Computed values

Ir(CH2CHCH2)3 on O/Ir(111) at an O precoverage of 5.0 atoms/nm², 1.61 nm² surface supercell by rev-vdW-DF2 → shortest bond from adsorbate C to surface Ir 2.15 Å, shortest bond from adsorbate H to surface Ir 1.98 Å, longest Ir-C bond length within the adsorbate 2.19 Å, longest C-C bond length within the adsorbate 1.48 Å, C-H bond length within the adsorbate 1.17 Å